DFT results

HSE06 hybrid DFT predicts that the (11-20) Hg$_{3}$Se$_{2}$Te$_{2}$Zn surface (R3m) (11.0-Å-thick slab) has an electron affinity of 4.33 eV.
LDA+SOC predicts that the (11-20) BeHgS$_{2}$ surface (R3m) (7.5-Å-thick slab) has an electron affinity of 4.54 eV.
MS0 predicts that the (100) ordered In$_{0.8}$Ga$_{0.2}$As surface (I-4) (14.2-Å-thick slab) has an electron affinity of 3.76 eV.
HSE06 hybrid DFT gives the (10-11) surface of SrMg2As2 (P-3m1) (6.8 Å film) an electron affinity of 2.06 eV.
HSE06 hybrid DFT gives the (010) surface of Li2S (Pnma) (5.6 Å film) an electron affinity of 1.82 eV.
HISS predicts that a sheet of SbSeCl has an electron affinity of 4.56 eV.
r2SCAN meta-GGA predicts that the (11-20) surface of Na4CdAs2 (R-3m) (10.2 Å film) has an electron affinity of 2.88 eV.
HISS predicts that the (010) barytocalcite BaC$_{2}$CaO$_{6}$ surface (10.4-Å-thick slab) has an electron affinity of 1.44 eV.